Compound	Space group	Case	Functional	Remark	Result
CuGaW2O8	No. 3	ε_biax = -0.75% in the (100) plane	DFT-PBEsol	-	longest Cu–X distance (X = first-shell neighbor) 2.175 Å; out-of-plane strain ε_⊥ for the (100) orientation 0.786 %
AgCu2Al3	No. 42	ε_biax = +1.6% in the (001) plane	DFT (r2SCAN)	-	longest Cu–X distance (X = first-shell neighbor) 2.738 Å; out-of-plane strain ε_⊥ for the (001) orientation -1.667 %
Ta4Co7Cu	C2/m	+0.5% biaxial strain in the (100) plane	DFT-PBEsol	-	longest Cu–X distance (X = first-shell neighbor) 2.363 Å; out-of-plane strain ε_⊥ for the (100) orientation -0.350 %
Hf4CoCu	No. 12	-1.5% uniaxial deformation along [010]	DFT-PBE	-	longest Cu–X distance (X = first-shell neighbor) 3.196 Å; mean transverse strain ε_trans 0.478 %
CuBiH4	No. 65	-	rev-vdW-DF2	-	longest Cu–X distance (X = first-shell neighbor) 1.814 Å
Cu3TaAs2I2	No. 35	ε_biax = +0.75% in the (010) plane	DFT-PBEsol	doubtful	longest Cu–X distance (X = first-shell neighbor) 3.075 Å
Fe2CuNi5	No. 47	ε_biax = +1% in the (001) plane	DFT-PBE	-	longest Cu–X distance (X = first-shell neighbor) 2.560 Å; out-of-plane strain ε_⊥ for the (001) orientation -1.200 %
Pt3NiCu8	No. 47	+1.5% uniaxial deformation along [100]	DFT-PBEsol	-	longest Cu–X distance (X = first-shell neighbor) 2.614 Å; mean transverse strain ε_trans -0.600 %